Simulation summary

Cu$_6$HfWTe$_4$Se$_4$ in F$\bar{4}$3m, neutral Cu vacancy, Cu-rich
functional: r2SCAN
formation energy: 0.9 eV

ZnSiP$_2$ in Pna2$_1$
functional: r2SCAN
volume: 19 Å³/atom

LiV$_2$SbOF$_{14}$ in Cc
functional: r2SCAN+U+rVV10
barrier to sliding: 1.32 meV/Å²

Zr$_5$Al$_3$C(10$\bar{1}$0) slab in P6$_3$/mcm
functional: r2SCAN
work function: 4.6 eV

Ta$_4$CN$_3$ in P6$_3$/mmc, compare: mixture
functional: RPBE
band gap in RPBE: 0.00 eV

LuMn$_{26}$Co$_{27}$ in R3m
functional: r2SCAN
shear modulus: 98 GPa
Young's modulus: 249 GPa

Li$_4$BaSrCaSi$_2$N$_6$ in C2
functional: HSE06
calculated least direct gap: 3.18 eV
calculated band gap with spin-orbit coupling: 3.10 eV

Fe$_3$AlSi$_2$ in P6/mmm
functional: r2SCAN
calculated band gap: 0.0 eV

Cu3Sc2AlO6 in P6322
functional: r2SCAN
net magnetic moment: 0.0 μB/atom

NiAl$_3$Si$_2$O$_{10}$ in P$\bar{1}$
functional: r2SCAN
volume: 9 Å³/atom

Lu$_8$Hf$_3$Se$_{18}$ in Cm
functional: r2SCAN+D4
density: 7.29 g/cm³
energy above competing phases: 28 meV/atom

Ni$_{13}$Ir$_8$Si$_2$B$_6$ in Fm$\bar{3}$m
functional: r2SCAN
shear modulus: 76 GPa
Young's modulus: 209 GPa

Lu$_{16}$Zr$_{15}$PO$_{55}$N in Pm
functional: r2SCAN
density: 6.19 g/cm³
energy above competing phases: 137 meV/atom
cohesive energy: 7.23 eV/atom

HfPt6Sn in P4/mmm, (001) surface
functional: r2SCAN
adsorption energy of H by r2SCAN: -0.72 eV
adsorption energy of OH by r2SCAN: -0.07 eV
adsorption energy of H less that of OH by r2SCAN: -0.65 eV

LaSn in Cmcm
functional: r2SCAN
volume: 32 Å³/atom

CuZr2N2S2 in P2/m, no spin
functional: r2SCAN
volume: 16 Å³/atom